DFT results

1. beta-molybdenum disilicide (11-20) surface, film 3.8 angstroms in thickness: r²SCAN specific surface energy 2.25 J m-2
2. trigonal Al4N3P (11-20) surface (space group P3m1, no. 156), film 6.5 angstroms in thickness: PET-MAD-S 1.6 (machine-learned potential) specific surface energy 1.20 J m-2
3. ε-Cu3Sn (001) surface (space group Pmmn, no. 59), film 9.6 angstroms in thickness: PET-OMat-S (machine-learned potential) specific surface energy 0.76 J m-2
4. AlBAs2 (space group C2/m), (110) surface, 3.5 Å film: PET-MAD-S 1.6 (machine-learned potential) specific surface energy 0.78 J m-2
5. TaMo2SbN2 (space group P4mm), (110) surface, 8.7 Å film: PBE (remark: doubtful: it includes the strain energy of another functional's geometry) specific surface energy 0.75 J m-2
6. fluorite-type cobalt disilicide (111) surface (space group Fm-3m, no. 225), film 15.3 angstroms in thickness: PBEsol specific surface energy 1.71 J m-2
7. orthorhombic strontium iodide (SrI2) (space group Pnma, no. 62), (100) facet, film 18.9 angstroms in thickness: PBE+D3 (remark: doubtful: it includes the strain energy of another functional's geometry) specific surface energy 0.16 J m-2
8. Ti2Sn (space group P63/mmc), (11-20) surface, 7.0 Å film: LDA (remark: doubtful: it includes the strain energy of another functional's geometry) specific surface energy 1.70 J m-2
9. tetragonal Ti5Te4 (001) surface (space group I4/m, no. 87), film 7.4 angstroms in thickness: PET-OMat-S (machine-learned potential) specific surface energy 0.98 J m-2
10. RhCo (space group R-3m), (11-20) surface, 5.3 Å film: PBE specific surface energy 2.22 J m-2
11. rutile VO2 (space group P42/mnm), (001) surface, 4.3 Å film: PET-OMat-S (machine-learned potential) specific surface energy 1.67 J m-2
12. monoclinic ordered Ga0.4Al0.6Sb (100) surface (space group C2, no. 5), film 14.5 angstroms in thickness: PBEsol specific surface energy 0.83 J m-2
13. B19′ NiTi (010) surface, film 11.9 angstroms in thickness: EAM (force field) specific surface energy 1.63 J m-2
14. tetragonal ordered Sn0.5Si0.5O2 (110) surface (space group I4_1/amd, no. 141), film 4.6 angstroms in thickness: rigid-ion Morse (force field) specific surface energy 2.10 J m-2
15. trigonal ordered Cd0.5Hg0.5S0.5Se0.5 (11-20) surface (space group P3m1, no. 156), film 6.3 angstroms in thickness: LDA specific surface energy 0.37 J m-2
16. NiAl3 (space group R-3m), (11-20) surface, 7.0 Å film: vdW-DF-cx (remark: doubtful: it includes the strain energy of another functional's geometry) specific surface energy 1.60 J m-2
17. cubic manganese disulfide (MnS2) (space group Pa-3, no. 205), (001) facet, film 10.9 angstroms in thickness: SevenNet-0 (machine-learned potential) specific surface energy 0.63 J m-2
18. tetragonal zirconium silicon selenide (ZrSiSe) (space group P4/nmm, no. 129), (100) facet, film 3.6 angstroms in thickness: PET-OMAD-S (machine-learned potential) specific surface energy 1.17 J m-2
19. TiO2 (space group Pnma), (010) surface, 7.5 Å film: RPBE (remark: doubtful: it includes the strain energy of another functional's geometry) specific surface energy 0.23 J m-2 [experimental value: TiO2 (rutile, P42/mnm): mean surface energy = 2.2 J/m² (anhydrous surface)]
20. trigonal InGa2PSb2 (11-20) surface (space group P3m1, no. 156), film 4.3 angstroms in thickness: PBE specific surface energy 0.26 J m-2
21. rhombohedral ordered In0.2Ga0.8Sb (11-20) surface (space group R3m, no. 160), film 6.6 angstroms in thickness: PBEsol specific surface energy 0.53 J m-2
22. orthorhombic PtNiSi2 (100) surface (space group Pmn2_1, no. 31), film 3.5 angstroms in thickness: SevenNet-0 (machine-learned potential) specific surface energy 1.07 J m-2
23. tetragonal CoAl2 (001) surface (space group I4/mmm, no. 139), film 4.1 angstroms in thickness: r²SCAN specific surface energy 1.69 J m-2
24. paratellurite (tellurium dioxide), (001) facet, film 7.4 angstroms in thickness: PBE+D3(BJ) specific surface energy 0.49 J m-2
25. tetragonal YBa2Cu3O6 (space group P4/mmm), (101) surface, 7.4 Å film: PBE specific surface energy 0.78 J m-2
26. FeSi-type AuBe (001) surface, film 7.0 angstroms in thickness: r²SCAN specific surface energy 1.16 J m-2
27. zinc-blende GaN (space group F-43m), (110) surface, 8.0 Å film: BLYP (remark: doubtful: it includes the strain energy of another functional's geometry) specific surface energy 1.52 J m-2
28. tetragonal iron monoboride (FeB) (space group I4_1/amd, no. 141), (110) facet, film 5.1 angstroms in thickness: PBEsol specific surface energy 2.58 J m-2
29. rhombohedral InGaMgO4 (11-20) surface (space group R3m, no. 160), film 5.1 angstroms in thickness: LDA (remark: doubtful: it includes the strain energy of another functional's geometry) specific surface energy 1.53 J m-2
30. B11 TiCu (100) surface, film 9.4 angstroms in thickness: PBEsol (remark: doubtful: it includes the strain energy of another functional's geometry) specific surface energy 2.27 J m-2
31. Ga3PAs2 (space group I-4m2), (100) surface, 5.9 Å film: r2SCAN+D3(BJ) (remark: doubtful: it includes the strain energy of another functional's geometry) specific surface energy 0.97 J m-2
32. NbN (space group I41md), (110) surface, 6.2 Å film: PBEsol (remark: doubtful: it includes the strain energy of another functional's geometry) specific surface energy 3.08 J m-2